When C on O's site in α-quartz SiO2 (P3221) (charge -2, C1 symmetry) is calculated with RPBE at r2SCAN's lattice, the average distance between the defect C atom and 3 neighboring Si atoms is 1.767 angstrom.